α-cristobalite SiO2(101) with 4.9 single silanols per nm², C atom (bonded to 2 H, C and Al; one of 3 alike) of intact adsorbed AlEt3, coverage 0.61 per nm² / r2SCAN ΔSCF on r2SCAN+rVV10 geometries (remark: its lab check passed, but had no case like this) / C 1s binding energy (referenced to the vacuum level of the adsorbate-free surface, calibrated to one measured line): 288.46 eV